{"formula": "monoclinic MgCd2ZnO4", "sg": "Cm", "xc": "r2SCAN meta-GGA", "calculated smallest direct gap [eV]": 0.861}
{"formula": "monoclinic SnMgO2", "sg": "Cm", "xc": "DFT-LDA", "remark": "doubtful: it includes the strain energy of another functional's geometry", "formation energy [eV/atom]": -2.14}
{"formula": "tetragonal Pb2AlNbO6", "sg": "P4/mmm", "case": "+2% biaxial strain parallel to (100), zero out-of-plane strain", "xc": "PET-OMAD-S (machine-learned potential)", "energy relative to the unstrained cell [meV/atom]": 11.65, "mean in-plane stress, positive in tension [GPa]": 7.273}
{"formula": "γ-Ge3N4", "sg": "Fd-3m", "case": "+0.75% biaxial strain in the (001) plane", "xc": "PET-MAD-S 1.6 (machine-learned potential)", "lowest optical phonon at the zone centre (negative if imaginary) [cm⁻¹]": 145.7}